Computed values

According to RPBE, Mo1 Si6 W2 (space group C2/m) has a N(E) within ~0.2 eV of EF of 0.083 states/eV per atom.
At the SevenNet-0 (machine-learned potential) level, O8 Si1 Sn1 Ti1 Zr1 (space group I-4m2) shows a cell volume per atom of 11.9 Å3/atom.
According to WC, P at the As position (PAs) in As1 Cu2 (space group P4/nmm) (25% P) has a N(E) within ~0.4 eV of EF of 0.322 states/eV per atom.
At the PET-OMAD-S (machine-learned potential) level, HgInGaTe4 (space group I-4) shows a cell volume per atom of 32.4 Å3/atom.
At the LDA level, Cl at the Se position (ClSe) (site 2 of 2) in S1 Se1 Zn2 (space group P3m1) (1 in 8) (remark: doubtful: it includes the strain energy of another functional's geometry) shows a substitution energy E_sub of 1.11 eV.
At the SevenNet-0 (machine-learned potential) level, Cd at the In position (CdIn) (site 2 of 2) in Al1 In2 N4 Sc1 (space group P2/m) (under -1% of biaxial strain in the (001) plane (on the ordered crystal's own axes), 1 in 8) shows a substitution energy E_sub of 0.54 eV.
According to PBEsol, neutral interstitial W (W_i) in α-tungsten (32-atom cell) has a N(E) within ~0.4 eV of EF of 0.555 states/eV per atom.
According to HSE06@PBE, the (010) surface of Cd2ZnS2Se (space group Imm2) (12.2 Å film) has an electron affinity of 4.00 eV.
At the LDA level, C1 Hf3 N2 (space group Immm) (remark: doubtful: it includes the strain energy of another functional's geometry) shows an E_f of -2.04 eV/atom.
According to LDA, the Co1 Ni2 Si6 (100) surface (space group I4/mmm) (5.7 Å film) (remark: doubtful: it includes the strain energy of another functional's geometry) has a surface energy per unit area of 1.87 J m⁻².
In experiments on In2O3 (Ia-3), the electron affinity is 4.3 eV. According to PBE0@PBE, the corundum-type indium oxide (0001) surface (4.9 Å film) has an electron affinity of 3.87 eV.
According to r2SCAN+rVV10, the Cu5 Ni2 (100) surface (space group C2/m) (12.4 Å film) has a work function φ of 4.63 eV.
According to PBEsol, Ir1 Ru1 (space group P-6m2) has a cell volume per atom of 13.7 Å3/atom.
Experimentally, the (110) surface of GaP (F-43m) has an electron affinity of 3.45 eV (single crystal, (110) face, cleaved surface, approximate preliminary value, photoemission). At the MS2 level, the (110) surface of zinc-blende GaP (space group F-43m) (3.8 Å film) shows an electron affinity of 3.73 eV.
As measured, CoSi2 (Fm-3m) has a work function of 4.62 eV (polycrystal). According to PBEsol, the (110) surface of fluorite-type CoSi2 (space group Fm-3m) (7.5 Å film) has a work function φ of 5.03 eV.
At the PBEsol level, S1 Se1 Ta4 (space group P4mm) shows an E_f of -0.56 eV/atom.